DFT results

- Y5Hf3N8 (R-3m): r2SCAN+rVV10 bulk modulus 213 GPa
- ordered BaHf0.25Ti0.75O3 (I4mm), (211) face: r2SCAN surface energy 1.1 J/m2
- Hf4SbTe (P4/nmm): r2SCAN bulk modulus 120 GPa
- LiCu3Ti2O6 (C2/m): r2SCAN formation energy -2.2 eV/atom
- Cd4ZnS5 (R3m): r2SCAN (remark: no self-trapped carrier was found) hole self-trapping energy 0.00 eV
- Ta16InSe7 (P4mm): r2SCAN+rVV10 density 13.25 g/cm³, energy above competing phases 24 meV/atom, cohesive energy 6.91 eV/atom, states at Fermi level 0.42 per eV per atom
- CaCdNb2O7 (Ima2), (001) face: PBEsol (remark: may be polar) surface energy 1.2 J/m2
- Ra4CuAsS3 (P6_3/mmc), neutral S vacancy, sulfur-rich environment: r2SCAN formation energy 4.9 eV
- Li2Al2VO5 (P2/c), neutral vanadium vacancy, vanadium-rich environment: r2SCAN+U formation energy 0.1 eV
- Ti8N7 (Fm-3m): r2SCAN shear modulus 151 GPa, Young's modulus 382 GPa
- (As4S5)(S8)3 (P1): r2SCAN+rVV10 volume 28 Å³/atom
- Bi3Rh3O11 (Pn-3): r2SCAN (remark: the magnetic order is undecided) largest atomic moment 0.34 μB, magnetisation 0.00 T, size of the spin polarisation at Fermi level 0.00 %, lead of parallel spins over the best other order -9 meV per magnetic atom
- Ba3VSe5 (I4/mcm): r2SCAN+rVV10 bulk modulus 39 GPa
- Y6TaO12 (R-3): r2SCAN elongation of the equilibrium shape 1, flatness of the equilibrium shape 1, share of the equilibrium shape on its main form of face 73 %, mean surface energy of the equilibrium shape 0.91 J/m², formation energy of a 5 nm particle -3.547 eV per atom, sphericity of the equilibrium shape 0.85
- CdBeTe2 (Pna2_1): r2SCAN bulk modulus 49 GPa
- ordered Sr0.5Ca2.5GeSe2S2 (Cm): r2SCAN+rVV10 volume 25 Å³/atom